Formula; Functional; Result
a (11-22) grain boundary in Ru with S for its tight atom; PET-MAD (a learned potential); "segregation energy per point defect 0.158 eV; interfacial energy of the grain boundary 0.642 J m-2; grain-boundary free volume 0.737 angstrom"
(10-11) grain boundary in ruthenium doped interstitially with boron at position 3; PET-MAD (a learned potential); "segregation energy per point defect -1.12 eV; grain-boundary free volume 0.501 angstrom"
a Σ5(310) grain boundary in Mo with C in hole 3, in a 2-fold cell; LDA (VASP, on a learned potential's structure); segregation energy per point defect -2.69 eV
Cu Σ13(510) GB with O substituted for Cu at the open site; PET-MAD (a learned potential); "segregation energy per point defect -0.803 eV; interfacial energy of the grain boundary 0.534 J m-2; grain-boundary free volume 0.715 angstrom"
(10-11) GB in ruthenium decorated with O in void 1, in a supercell 3 times the size of the base cell; PET-MAD (a learned potential); "segregation energy per point defect -0.721 eV; grain-boundary free volume 0.227 angstrom"
a Σ3(112) grain boundary in Rh with S in hole 1; PET-MAD (a learned potential); "segregation energy per point defect -1.09 eV; interfacial energy of the grain boundary -0.136 J m-2; grain-boundary free volume 0.749 angstrom"
C-decorated Σ11(113) boundary in Cu (interstitial position 2); PET-MAD (a learned potential); "segregation energy per point defect 0.343 eV; interfacial energy of the grain boundary 0.862 J m-2; grain-boundary free volume 0.693 angstrom"
Ir Σ3(111) with substitutional F at one expanded GB site in a cell of 2 times the boundary area; r2SCAN meta-GGA; "segregation energy per point defect -1.51 eV; grain-boundary free volume 1.17 angstrom; RA 0.957 fΩ m²"